Computed values

Task: estimate the r²SCAN+rVV10 result for the reaction H* + H* → H2(g) (recombinative desorption) with one atom from each of two neighbouring top atoms that aren't dimerised (SiH-H and SiH-H) on (2×1) phase of H-covered Si(001) (lateral cell area of 2.36 nm²) (remark: not checked against measurements).
Answer: reaction energy to the separated products 0.20 eV, surface reaction energy excluding product desorption 0.17 eV and E_des (product) 0.03 eV

Task: estimate the binary-encounter-Bethe (BEB) theory on Hartree-Fock orbitals with an ωB97M-V threshold result for gaseous TaMeCl2 (name: dichloro(methyl)tantalum) (remark: not checked against measurements; Hartree-Fock's electronic state may differ from DFT's; a ground state's spin is unsure).
Answer: total cross section for ionization by electron impact at 8 eV 0.0536 Å², total cross section for ionization by electron impact at 10 eV 0.308 Å², total cross section for ionization by electron impact at 12 eV 0.703 Å², total cross section for ionization by electron impact at 15 eV 2.14 Å², total cross section for ionization by electron impact at 20 eV 5.66 Å² and total cross section for ionization by electron impact at 30 eV 10.0 Å²

Q: What does r²SCAN on HSE06 geometries give for Sb replacing N (SbN) in GaN (charge +2, spin 1, about C1 symmetry, nucleus: Sb with 4 Ga at 2.44 to 2.55 Å, part of the defect and with the most spin) (remark: the ground state is unsure; the isotropic part lacks core polarization; in a test radical the isotropic part was over 25% off the all-electron value)?
A: The isotropic HFCC a_iso of antimony-121 is -184 MHz and the anisotropic ¹²¹Sb hyperfine constant b (A∥ = a + 2b) is -198 MHz.

Task: estimate the r²SCAN+rVV10//rev-vdW-DF2 result for surface-bound CH on the (111) facet of molybdenum (lateral cell area: 1.2 nm²) (remark: the surface itself rearranges).
Answer: ΔE_f per adsorbate at 13.3 nm^-2 vs. CH₄(g) and H₂(g), mean 1.32 eV

Q: What does optB86b-vdW on r²SCAN geometries give for Na dissolved in TiN [#225] (element-rich limits at μ_i = μ_i(pure element) or where a vacancy formation energy reaches zero, other compounds neglected) (remark: the same calculation in r2SCAN missed its lab check)?
A: The equilibrium E_a for Ti-vacancy-assisted diffusion from the ground-state site, Ti-rich is 6.34 eV and the N-rich equilibrium activation enthalpy of diffusion via V_Ti, with its most stable site as the zero of energy is 3.83 eV.

Task: estimate the LAK on r²SCAN geometries result for a Zn atom (bonded to 3 O and 1 H; to 4 O without the defect; 1.74 Å from the defect) at an O vacancy holding one H (charge +1; as H on metal; the missing O was bonded to 2 Ga and 1 Zn; nearest metals Ga at 1.7 Å, Zn at 1.8 Å, Ga at 3.0 Å, Zn at 3.5 Å and Zn at 3.5 Å) in a-Ga-Zn-O (cation ratio Ga:Zn = 1:5) (remark: such values missed their lab check; a learned potential made the glass; includes a lasting rearrangement of the glass).
Answer: electric quadrupole interaction constant C_Q(⁶⁷Zn) 22.9 MHz

Task: estimate the ωB97M-V//r²SCAN+rVV10 result for SiF₄ over chlorinated rutile TiO₂(110) bearing Cl at 2.6 nm⁻² in terminal and 2.6 nm⁻² in bridging sites (molecularly adsorbed at 0.87 per nm²) (remark: not checked against measurements; depends on the slab's thickness; at best metastable, as a reacted form is lower in r2SCAN+rVV10).
Answer: adsorbate binding energy E_b (more negative = stronger binding) -0.77 eV

Task: estimate the LAK on r²SCAN geometries result for a Zn atom (bonded to 4 O; 3.93 Å from the defect) at an O vacancy (charge 0; the missing O was bonded to 1 Ga and 3 Zn; nearest metals Ga at 1.6 Å, Zn at 1.8 Å, Zn at 1.8 Å, Zn at 3.1 Å and Ga at 3.4 Å) in a-InGaZnO₄ (cooling rate 3 K/ps) (remark: such values missed their lab check; a learned potential made the glass; the sign means little, as η is near 1).
Answer: electric quadrupole interaction constant C_Q(⁶⁷Zn) 19.6 MHz